DFT results

LDA (VWN) gives WRuCo₄ (space group F-43m) a density of states within about 0.2 eV of the Fermi level of 1.736 states/eV per atom, a spin polarisation near the Fermi level of -39.62 % and a largest spin moment on one atom of 0.577 μB.